Q: What does RPBE//rev-vdW-DF2 give for the decomposition of surface-bound HCOOH to surface-bound CHOH and O on Mo(110) with 4.5 coadsorbed N(CH3)2 per nm² (in-plane cell area 1.12 nm²) (remark: the layer rearranges into a higher form than its reference, and a lower one may exist; any barrier to entering the layer is left out)?
A: The transition-state energy relative to the gas-phase reactant is 0.67 eV.

Q: What does r²SCAN+rVV10//rev-vdW-DF2 give for Ru(chd)(CO)3* → Ru(cyclo[CH2CHCHCHCHCH])(CO)3* + H* on Ru(10-15) with 5.9 NH nm⁻² preadsorbed (1.69 nm² cell, chd: 1,3-cyclohexadiene) (remark: the same calculation in rev-vdW-DF2 missed its lab check on clean surfaces' barriers; the layer rearranges into a higher form than its reference, and a lower one may exist; the search may have missed a lower arrangement of the layer; DFT didn't follow the whole path)?
A: The transition-state energy relative to the gas-phase reactant is -1.80 eV.